Computed values

HfO2 [Pca21, no. 29], defect pair of Hf-site Ta and a H interstitial defect by DFT-HSE06 (remark: some electrons of Ta_Hf–H_i(-5) may be the host's own) -> total magnetisation (charge state -5) 1 Bohr magnetons